Within PBEsol, Sc3Y2Ga2N7 (R3m) is found to have a CBM effective mass of 0.33 m₀.
Within LDA, wurtzite BP (strained +2.25% in shear between [1-100] and [11-20]) is found to have a CBM effective mass of 0.34 m₀. When unstrained BP (zincblende, F-43m) is measured, the electron mass is 0.67 m_e (300 K).
Within GAM, Ba6SbP5 (P31m) is found to have a CBM effective mass of 0.40 m₀.
Within GAM, ScIn3AlN5 (Imm2) is found to have a CBM effective mass of 0.13 m₀.